Calculated properties

[DFT (r2SCAN)] Sr3SeTe2 in C2/m, S substituting for Se, 1 in 5: energy of substitution = 0.00 eV
[DFT (r2SCAN)] CuBa2O3 in Immm, orthorhombic, H-on-O substitution (H(O)) (next to 2 Cu), 1 in 15: energy of substitution = 2.67 eV